Calculated properties

Task: estimate the PBEsol result for Sc2TiAlO6 in P4/mmm (remark: doubtful: it includes the strain energy of another functional's geometry).
Answer: ΔHf -2.9 eV/atom